Computed values

Fe6PtPdNi2 (space group P4mm), chromium at the iron position (site 3 of 6), doped with 16.7% chromium
functional: MVS
density of states N(E) averaged over approximately EF ± 0.4 eV: 0.780 states/eV per atom
spin polarization near EF: -24.94 %
total spin magnetic moment of the cell: 19.7 Bohr magnetons
max. atomic spin moment ms: 3.107 Bohr magnetons

Ta8Pt (space group Fmmm)
functional: DFT-PBEsol
density of states N(E) averaged over approximately EF ± 0.4 eV: 0.876 states/eV per atom

Hf3AlN (space group Cmcm)
functional: DFT-PBEsol
density of states N(E) averaged over approximately EF ± 0.4 eV: 0.507 states/eV per atom
VRH shear modulus G: 103.9 GPa
Hill Young's modulus EH: 256.7 GPa
Poisson's ratio (Hill): 0.235
polycrystalline longitudinal sound velocity: 5.060 km s⁻¹
S-wave velocity of the polycrystalline material: 2.979 km s⁻¹
observed: Hf3AlN (phase not stated): shear modulus = 100 GPa (ceramic), Young's modulus = 246 GPa (ceramic)

PuGa3 (space group P63/mmc)
functional: MS1
remark: not the ground state
density of states N(E) averaged over approximately EF ± 0.4 eV: 1.768 states/eV per atom
spin polarization near EF: 76.33 %
max. atomic spin moment ms: 5.113 Bohr magnetons

PdNi7Ge4 (space group Pm)
functional: DFT-PBEsol
density of states N(E) averaged over approximately EF ± 0.4 eV: 0.466 states/eV per atom

TiRh8 (space group I4/mmm)
functional: MS-PBEl
density of states N(E) averaged over approximately EF ± 0.4 eV: 1.178 states/eV per atom

ScPdAuAg (space group I-4m2)
functional: DFT (r2SCAN)
density of states N(E) averaged over approximately EF ± 0.4 eV: 0.393 states/eV per atom

rock-salt TiC, chlorine at the carbon position, 1/27 substitution
functional: optB88-vdW
density of states N(E) averaged over approximately EF ± 0.4 eV: 0.203 states/eV per atom

MnRhAsO (space group P4/nmm)
functional: DFT-PBEsol
density of states N(E) averaged over approximately EF ± 0.4 eV: 0.351 states/eV per atom
max. atomic spin moment ms: 3.611 Bohr magnetons

Pd5Au (space group C2/m), neutral Pd vacancy (site 3 of 3), 36-atom cell
functional: DFT-PBEsol
density of states N(E) averaged over approximately EF ± 0.4 eV: 1.528 states/eV per atom

L21 ScCu2Ga, tungsten at the scandium position, 1/8 substitution
functional: hybrid DFT (HSE06)
density of states N(E) averaged over approximately EF ± 0.4 eV: 0.244 states/eV per atom

Nb14MoRh (space group P4/mmm), tantalum at the niobium position (site 1 of 5), 1/28 substitution
functional: DFT (r2SCAN)
density of states N(E) averaged over approximately EF ± 0.4 eV: 1.015 states/eV per atom

Mg3FeAl9Si5 (space group P31m)
functional: DFT (LDA)
density of states N(E) averaged over approximately EF ± 0.4 eV: 0.257 states/eV per atom

IrSn (space group P-3m1)
functional: r2SCAN+SOC
density of states N(E) averaged over approximately EF ± 0.4 eV: 0.477 states/eV per atom

Cs2IrClBr5 (space group I4mm), Sb substituting for Ir, 1 in 4
functional: DFT (r2SCAN)
density of states N(E) averaged over approximately EF ± 0.4 eV: 0.520 states/eV per atom
spin polarization near EF: -34.85 %
total spin magnetic moment of the cell: 2.02 Bohr magnetons
max. atomic spin moment ms: 0.413 Bohr magnetons

Zr6Al2P (space group P-62m)
functional: DFT-PBEsol
density of states N(E) averaged over approximately EF ± 0.4 eV: 1.024 states/eV per atom

Ti6Rh7Al16 (space group Fm-3m)
functional: MS1
density of states N(E) averaged over approximately EF ± 0.4 eV: 0.543 states/eV per atom

ScPd9Ag2 (space group P4/mmm), neutral scandium-on-palladium antisite (site 3 of 4), cell size N_atoms = 24
functional: HSE12s
density of states N(E) averaged over approximately EF ± 0.4 eV: 0.374 states/eV per atom

TaSn3S4Se4 (space group Pm), As substituting for Se (site 1 of 3), 1 in 8
functional: HSE06+D3(BJ)
density of states N(E) averaged over approximately EF ± 0.4 eV: 0.122 states/eV per atom

ScZrSnC (space group P-6m2)
functional: DFT (LDA)
density of states N(E) averaged over approximately EF ± 0.4 eV: 0.359 states/eV per atom

NbWMn4 (space group F-43m), neutral niobium-on-tungsten antisite, cell size N_atoms = 24
functional: DFT-PBEsol
density of states N(E) averaged over approximately EF ± 0.4 eV: 1.413 states/eV per atom
spin polarization near EF: 0.18 %
total spin magnetic moment of the cell: 1.435 Bohr magnetons
max. atomic spin moment ms: 0.108 Bohr magnetons

CaZn3Al (space group I4mm)
functional: SOGGA
density of states N(E) averaged over approximately EF ± 0.4 eV: 0.421 states/eV per atom

YPtAu2 (space group I-4m2), neutral platinum-on-yttrium antisite, cell size N_atoms = 36
functional: r2SCAN+SOC
density of states N(E) averaged over approximately EF ± 0.4 eV: 0.363 states/eV per atom

hcp Co
functional: r2SCAN-L
density of states N(E) averaged over approximately EF ± 0.4 eV: 0.870 states/eV per atom
spin polarization near EF: -65.98 %
max. atomic spin moment ms: 1.657 Bohr magnetons
observed: ordered moment = 1.72 μB (for Co, 0 K, neutron diffraction)

Hf2MnIr (space group Fm-3m), neutral hafnium vacancy defect, cell size N_atoms = 32
functional: AM05
density of states N(E) averaged over approximately EF ± 0.4 eV: 0.862 states/eV per atom

Co2Si (space group Pnma), Pd substituting for Co (site 2 of 2), 1 in 16
functional: DFT (r2SCAN)
density of states N(E) averaged over approximately EF ± 0.4 eV: 0.601 states/eV per atom
spin polarization near EF: -32.42 %
total spin magnetic moment of the cell: 11.76 Bohr magnetons
max. atomic spin moment ms: 1.204 Bohr magnetons

PdAl5 (space group I4/mcm), neutral palladium vacancy defect, cell size N_atoms = 48
functional: AM05
density of states N(E) averaged over approximately EF ± 0.4 eV: 0.304 states/eV per atom

CoAu2CuSn4 (space group P2/m)
functional: GAM
density of states N(E) averaged over approximately EF ± 0.4 eV: 0.493 states/eV per atom

Ag3GaBi3S8 (space group R-3m), neutral Ga-on-Ag antisite, 30-atom cell
functional: DFT (r2SCAN)
density of states N(E) averaged over approximately EF ± 0.4 eV: 0.067 states/eV per atom

NaZr2AsTe2 (space group R-3m), tantalum at the zirconium position, 1/8 substitution
functional: DFT (r2SCAN)
density of states N(E) averaged over approximately EF ± 0.4 eV: 0.276 states/eV per atom

C15 NbCr2 (space group Fd-3m), Ir substituting for Cr, 1 in 16
functional: SCAN
density of states N(E) averaged over approximately EF ± 0.4 eV: 1.121 states/eV per atom

Cr2Pd4AgAu (space group I4/mmm)
functional: hybrid DFT (HSE06)
remark: doubtful: the cells may be in different spin or electronic states, so their differences needn't come from the stated change
density of states N(E) averaged over approximately EF ± 0.4 eV: 0.315 states/eV per atom
spin polarization near EF: 20.67 %
max. atomic spin moment ms: 3.796 Bohr magnetons